Calculations on CsCl-type TiFe with the RPA on formation and cohesion (on r2SCAN's orbitals) yield a cohesive energy by the RPA of 4.76 eV per atom.
Calculations on half-Heusler NbCoSb [F-43m] with the RPA on formation and cohesion (on r2SCAN's orbitals) yield a cohesive energy by the RPA of 4.90 eV per atom.
With the RPA on formation and cohesion (on r2SCAN's orbitals), we obtain for Pd4In3Ge [Im-3m] a cohesive energy by the RPA of 3.68 eV per atom.
With the RPA on formation and cohesion (on r2SCAN's orbitals), we obtain for P3O6F3 [R3m] a cohesive energy by the RPA of 4.48 eV per atom and a formation energy by the RPA of -2.24 eV per atom.
With the RPA on formation and cohesion (on r2SCAN's orbitals), we obtain for Zr3Nb2Sn2Si [Cmcm] a cohesive energy by the RPA of 6.00 eV per atom.
With the RPA on formation and cohesion (on r2SCAN's orbitals), we obtain for Pd6Te [R-3m] a cohesive energy by the RPA of 3.54 eV per atom and a formation energy by the RPA of -0.16 eV per atom.
Calculations on Zr5Pt3C [P63/mcm] with the RPA on formation and cohesion (on r2SCAN's orbitals) yield a cohesive energy by the RPA of 6.90 eV per atom.
Calculations on Pd3Te2 [P21/m] with the RPA on formation and cohesion (on r2SCAN's orbitals) yield a cohesive energy by the RPA of 3.33 eV per atom and a formation energy by the RPA of -0.30 eV per atom.